First-principles data

gas-phase reaction SiF2I2 → SiF2I + I by CCSD(T)//PBE0-D3(BJ) → reaction enthalpy at 298 K 308.7 kJ/mol
gas-phase reaction CH3N(CH3)CH2CHCH2 → N(CH3)2 + CH2CHCH2 by ωB97M(2)//PBE0-D3(BJ) (remark: not checked against measurements) → reaction enthalpy at 298 K 277.0 kJ/mol
gas-phase reaction WOBr3 → WBr3 + O by RPBE//PBE0-D3(BJ) (remark: not checked against measurements) → reaction enthalpy at 298 K 686.6 kJ/mol
gas-phase reaction SiH3Cl + NH3 → SiH3(NH2) + HCl by CCSD(T)//PBE0-D3(BJ) → reaction enthalpy at 298 K 42.3 kJ/mol
gas-phase reaction TaMe5 + NH3 → TaMe4(NH2) + CH4 by ωB97M(2)//PBE0-D3(BJ) (remark: not checked against measurements) → reaction enthalpy at 298 K -113.5 kJ/mol
the gas-phase reaction GeMe3(NiPr2) → GeMe3(NHiPr) + propene by ωB97M-V//PBE0-D3(BJ) (remark: not checked against measurements) → reaction enthalpy at 298 K 59.2 kJ/mol, Gibbs energy of reaction at 298 K and 1 bar 0.0 kJ/mol, Gibbs energy of reaction at 500 K and 1 bar -41 kJ/mol, Gibbs energy of reaction at 700 K and 1 bar -80 kJ/mol
the gas-phase reaction Al(C2H5)2(EtCp) → Al(C2H5)(EtCp) + C2H5 by optB88-vdW//PBE0-D3(BJ) (remark: not checked against measurements) → reaction enthalpy at 298 K 278.4 kJ/mol
gas-phase reaction Be(NMe2)2 → BeH(NMe2) + MeN=CH2 by PBE0-D3(BJ) (remark: not checked against measurements) → reaction enthalpy at 298 K 196.6 kJ/mol, reaction entropy at 298 K and 1 bar 171 J/(mol K)